formula, method, remark, k_hop per path along the easiest direction (T = 25 °C) [s⁻¹], k_hop per path along the easiest direction (T = 100 °C) [s⁻¹], k_hop per path along the easiest direction (T = 250 °C) [s⁻¹], k_hop per path along the easiest direction (T = 400 °C) [s⁻¹]
single Mo adatom on Sn-substituted Cu(111) (Sn in 1/4 of the top layer), transition-state theory on PBEsol with r2SCAN+rVV10's prefactor, not checked against measurements; functionals disagree on its spin; the added element's arrangement is assumed, 54000, 1.7e+06, 8.9e+07, 7.9e+08